Calculated properties

crystal & symmetry & case & theory & result \\
\hline
TaW & Cmmm & (111) surface & r2SCAN+rVV10 & surface energy 3.36 J/m2 \\
GeHfIr & Pnma & - & Eliashberg theory (on r2SCAN's linear response, with PBEsol's spin-orbit correction) & Sommerfeld coefficient γ in r2SCAN, with any correction for spin-orbit coupling 8.45 mJ/(mol K²); superconducting temperature by anisotropic Eliashberg theory in r2SCAN, with any correction for spin-orbit coupling 8.1 K; electron-phonon coupling λ in r2SCAN, with any correction for spin-orbit coupling 1.02; superconducting temperature by isotropic Eliashberg theory in r2SCAN, with any correction for spin-orbit coupling 7.9 K; spread of the superconducting gap over the Fermi surface in r2SCAN, with any correction for spin-orbit coupling 18 %; London penetration depth without defects in r2SCAN, with any correction for spin-orbit coupling 107 nm \\
Ca$_{3}$O$_{9}$Ru$_{2}$ & P$\bar{1}$ & - & r2SCAN & shear modulus 28 GPa; Young's modulus 73 GPa \\
ordered Mg$_{0.75}$Zn$_{0.25}$O & Cm & - & r2SCAN & bulk modulus 130 GPa \\